Computed values

| Crystal | Space group | Method | Result |
|---|---|---|---|
| C7H6N4NiS2 | P21/c | r²SCAN+rVV10 | energy per unit area required to peel a layer from the bulk 11.2 meV Å⁻²; energy per atom required to isolate a layer from the bulk 22 meV/atom; monolayer IP 5.42 eV; electron affinity (EA) of a single layer 3.55 eV |
| TiBrCl | Pmn21 | r²SCAN+U+rVV10 | energy per unit area required to peel a layer from the bulk 12.3 meV Å⁻²; energy per atom required to isolate a layer from the bulk 51 meV/atom; monolayer IP 5.28 eV; electron affinity (EA) of a single layer 3.13 eV |
| Nb2SeBr3 | C2/m | r²SCAN+rVV10 | energy per unit area required to peel a layer from the bulk 16.5 meV Å⁻²; energy per atom required to isolate a layer from the bulk 58 meV/atom; exfoliation energy relative to a lower-energy bulk stacking 17.1 meV Å⁻²; monolayer DOS at E_F 0.11 per eV per atom; vacuum level shift ΔE_vac across the layer 0.95 eV |
| C8H8CdN4S2 | C2/c | r²SCAN+rVV10 | energy per unit area required to peel a layer from the bulk 17.5 meV Å⁻²; energy per atom required to isolate a layer from the bulk 32 meV/atom; monolayer IP 5.74 eV; electron affinity (EA) of a single layer 1.88 eV |